DFT results

1. V4W (R-3m): r²SCAN N(E) within ~0.2 eV of E_F 1.404 states/eV per atom
2. Hf2V3Pt (R-3m), neutral platinum antisite on the vanadium site (Pt_{V}), 24-atom cell, chemical potentials of the pure elements: TM (remark: doubtful: the cell isn't fully relaxed) energy of formation -1.22 eV
3. Mg3In2Ge3N8 (P-4), antimony-on-germanium substitution (Sb_{Ge}) (site 2 of 2), substituted fraction x = 1/6: r²SCAN a-axis lattice constant 4.782 Å, cell length c 9.142 Å, doped-site bond distance d_avg, averaged over the 4 nearest neighbours 2.073 Å, ΔV/V (per-atom volumes) 2.990 %
4. K3ScTa2O9 (P-3m1), tungsten-on-tantalum substitution (W_{Ta}), substituted fraction x = 1/6: r²SCAN+SOC N(E) within ~0.4 eV of E_F 0.501 states/eV per atom